DFT results

ilmenite-type MgGeO3(0001) surface (space group No. 148), slab thickness = 9.3 Å; DFT (PBEsol); VBM depth below vacuum: 5.85 eV
rock-salt PbSe(001) surface (space group No. 225), slab thickness = 12.5 Å; DFT-LDA; VBM depth below vacuum: 4.60 eV